Calculated properties

At the r2SCAN level, Hf4PtPd in P4/mmm (-2.4% uniaxial strain along [001]) (remark: without LO-TO splitting) shows a highest zone-center phonon of 181 cm⁻¹. At the r2SCAN level, ordered Mg0.5Zn0.5PbAs2 in I-4, tetragonal (+1.2% uniaxial strain along [100]) shows an energy relative to the unstrained cell of 0.483 meV/atom and a uniaxial stress, positive in tension of 0.480 GPa.